Simulation summary

Crystal & Case & Method & Remark & Gallium-69 contact hyperfine constant [MHz] & b(⁶⁹Ga) (axial hf term, A∥ = a + 2b) [MHz] \\
\hline
beta-Ga$_{2}$O$_{3}$ & vanadium on the Ga site, charge +1, spin 1/2, on the Ga site with 6 O at a mean 2.00 Å, about Cs symmetry, nucleus: Ga with 6 O at 1.92 to 2.15 Å, 3.15 Å from the atom with the most spin, mean of 2 alike & r2SCAN on HSE06 geometries & the isotropic part lacks core polarization; in a test radical the isotropic part was over 25% off the all-electron value & 7.24 & 0.58 \\